1. one W atom adsorbed on two Mo monolayers grown pseudomorphically on Ru(0001): r2SCAN+rVV10 (remark: the added element's arrangement is assumed) d_TS(ad–Mo), shortest, lowest-barrier hop 2.39 Å, adatom height at the transition state of the easiest hop, relative to the clean surface's outermost atom 1.76 Å, QTAIM (Bader) charge at the saddle point of the lowest-barrier hop -0.09 e, absolute Hirshfeld spin moment of the adatom at the saddle point of the easiest hop 0.00 μ_B